Formula & Symmetry & Functional & Remark & Direction-averaged optical dielectric constant & Zero-frequency electronic refractive index (directional average) \\
\hline
BaPtSe6 & P-1 & DFT (r2SCAN) & doubtful & 6.984 & 2.643 \\
K₂Mg₃GeP₄ & C222, #21 & EV93 & - & 5.856 & 2.420 \\